Crystal & Symmetry & System & Method & Surface energy [J/m²] \\
\hline
Pb3SZr5 & P6_3/mcm, hexagonal & (0001) surface, top layer half a layer of Zr2S, then Zr3Pb3 & r²SCAN & 1.32 \\
Pb2Pd & I4/mcm, tetragonal & (211) surface, top layer Pd, then Pb & r²SCAN & 0.48 \\
ordered Mg0.5Zn0.5S & Pna2_1, orthorhombic & (100) surface, top layer MgZnS2, then MgZnS2 & r²SCAN & 0.56 \\
Ag3FeV2O8 & C2/c & (100) surface, ending in AgO (out of AgVO2) over VO (out of AgVO2) and O & r²SCAN+U & 0.75 \\
B2CoO6Sn & R-3, rhombohedral & (10-14) surface, top layer 2 O, then CoSnB2O2 & r²SCAN+U & 1.02 \\
Al2O5Ti & Cmc2_1, orthorhombic & (010) surface, top layer O (out of AlO2), then Ti, O, O, Al, AlO (out of AlO2) and 2 O & r²SCAN & 1.44 \\
SrMg2Ir & Cmcm & (100) surface, ending in SrMg2Ir over SrMg2Ir & r²SCAN & 0.99 \\
RbF·H2O & Pnma, orthorhombic & (100) surface, top layer Rb, then F & r²SCAN & 0.32 \\
BFMg2O3 & Pnma, orthorhombic & (110) surface, top layer half a layer of O2F2, then Mg & r²SCAN & 1.05 \\
PtSnTe & P213 & (110) surface, ending in half a plane of Te over Pt2SnTe & r²SCAN & 0.96 \\
Hf2N & Pnnm & (010) surface, ending in half a plane of N over Hf & r²SCAN & 2.51 \\
InMg7 & I4/mmm, tetragonal & (101) surface, top layer half a layer of In, then Mg & r²SCAN & 0.83 \\
GaGeSr & P6_3/mmc, hexagonal & (10-10) surface, top layer half a layer of Sr, then GaGe & r²SCAN & 0.92 \\
As2CaGa2O7 & R32, rhombohedral & (10-14) surface, top layer O, then Ga, O and O & r²SCAN & 0.77 \\
Al2MgN4Si & I-42m, tetragonal & (101) surface, top layer half a layer of Mg, then N & r²SCAN & 3.03 \\
CuGaHf & P6_3/mmc, hexagonal & (10-12) surface, top layer CuGa, then 2 Hf & r²SCAN & 1.68 \\